Formula & Case & Functional & Result \\
\hline
solid Pd(C12H28NP2Te2)2 (C12H28NP2Te2 has SMILES CC(C)P(=[Te])(N=P([Te-])(C(C)C)C(C)C)C(C)C) & molecular crystal, space group P-1, 1 formula unit per primitive cell & rev-vdW-DF2 & density 1.993 g/cm^3 \\
bare Si(100) p(2×2) surface with tilted dimers & surface Si atom (bonded to 3 Si, and to C of the adsorbate; 0.4 Å below the adsorbate-free surface's top heavy atom) beside intact adsorbed CO2, coverage = 0.85/nm2 & PBEsol ΔSCF on r2SCAN+rVV10 geometries & Si 2p3/2 core-level binding energy (CLBE, from the surface's pre-adsorption vacuum level, aligned to one measured peak) 104.44 eV; XPS chemical shift of Si 2p3/2 from the substrate component 0.10 eV \\